## Si (space group Fd-3m, #227), Fe interstitial at the 30° Shockley partial dislocation, Burgers vector 1/6⟨112⟩, line along ⟨110⟩, glide plane (111), core structure: glide set, with its core atoms paired along the line, one defect per 15.4 Å of line
r2SCAN results
shortest interatomic distance to Fe at the core in charge state +1: 2.37 Å
Löwdin Q(Fe), core site, charge state +1: 0.75 e
local magnetic moment of Fe at the dislocation core, charge state +1 (Hirshfeld partitioning): 2.41 μ_B
lowest-energy site to core center distance (q = +1): 4.7 Å
excess Voronoi volume of its most stable site in the clean dislocation core, for charge state +1: -2.2 %

## Co (space group P63/mmc, #194), substitutional Fe on the Co site at a prismatic ⟨a⟩ edge dislocation, b = 1/3⟨11-20⟩, line direction [0001], slip plane (1-100), one defect per 8.2 Å of dislocation line
RPBE results
bulk value of the shortest Fe bond length: 2.52 Å
Löwdin charge of Fe in the bulk: 0.27 e
Hirshfeld moment on the Fe atom in the bulk crystal: 2.57 μ_B

## Ir (space group Fm-3m), Fe on Ir's site at the 1/2⟨110⟩ edge dislocation, Burgers vector 1/2⟨110⟩, line along ⟨112⟩, glide plane (111), one defect per 9.4 Å of line
PBEsol results
nearest-neighbor distance of Fe at the dislocation core: 2.51 Å
Löwdin charge on Fe at the dislocation core: 0.44 e
m_Hirshfeld(Fe) at the dislocation core: 2.30 μ_B
core-centre distance of the minimum-energy site: 1.0 Å
Voronoi excess volume of its most favourable core site before segregation: -1.9 %

## Fe_i in amorphous SiO2, charge state q = +1, lowest-energy site per supercell, averaged over supercells
r2SCAN results
remark: this method missed its lab check; a learned potential made the glass
distance from Fe to its nearest neighbor: 2.06 Å